When ZrFe4Au in F-43m is calculated with r2SCAN, the electronic DOS in a window of about ±0.2 eV centered on the Fermi energy is 0.451 states/eV per atom, the spin polarization near the Fermi level is -21.15 % and the highest spin magnetic moment among all atomic sites is 2.652 μ_B.

We ran PBEsol on ScHg2AgSe3S in Cm and found that its volume is 26.8 Å³/atom.

We ran HSE06 on InHf4B2P in P-6m2 (using the Nb4InB2P cell parameters) and found that its electronic DOS in a window of about ±0.2 eV centered on the Fermi energy is 0.368 states/eV per atom.

We ran HSE06 on ScW2Al4 in I4/mmm and found that its min. optical phonon freq. at Γ (imag. as negative) is 115.2 cm⁻¹.

When MgCdZn3Se5 in R3m (on the lattice of MgCdZn3S5) is calculated with LDA, the theoretical min. direct gap is 1.419 eV.

When Nd2AuZnSi2 in P-6m2 is calculated with HSEsol, the theoretical bandgap is 0.00 eV.

When Al6GaSb7 in R3m is calculated with PBEsol (remark: doubtful), the total (electronic + ionic) dielectric constant is 14.1.

We ran AM05 on TiAlNb2O8 in C222 (remark: doubtful: it includes the strain energy of another functional's geometry) and found that its mixing enthalpy with respect to I-4m2 TiNbO4 and I-4m2 AlNbO4 is -17.13 meV atom⁻¹.